Simulation summary

regular As-As bond with added H near the interface of Al2O3 on As-terminated In0.5Ga0.5As(001), d = 1.2 Å into In0.5Ga0.5As, interface 1: upper As-term. In0.5Ga0.5As(001)/Al2O3 by r2SCAN (remark: one site in one model; one charge is only metastable; includes a wider rearrangement of the stack; the same calculation in HSE06 missed its lab check) → (+2/+1) charge transition level above the VBM of In0.5Ga0.5As -1.09 eV